{"compound": "yttrium scandate (YScO3)", "space_group": "R-3, no. 148", "system": "neutral interstitial Sc, 40-atom cell, from the pure elements", "method": "HSE06", "remark": "doubtful: it includes the strain energy of another functional's geometry", "formation energy E_f [eV]": 3.18}
{"compound": "Ca2PdNi3As4", "space_group": "P-4m2, no. 115", "system": "neutral Ca vacancy, 30-atom cell, from the pure elements", "method": "HSE06", "remark": "doubtful: it includes the strain energy of another functional's geometry", "formation energy E_f [eV]": 3.76}
{"compound": "In5P2Sb3", "space_group": "Cm", "system": "neutral P vacancy (site 2 of 2), 40-atom cell, from the pure elements", "method": "r2SCAN+D4", "remark": "doubtful", "formation energy E_f [eV]": 2.25}
{"compound": "ordered Sn0.5Ge1.5C", "space_group": "P3m1, no. 156", "system": "neutral C vacancy (next to 1 Ge and 3 Sn), 24-atom cell, from the pure elements", "method": "r2SCAN", "formation energy E_f [eV]": -0.33}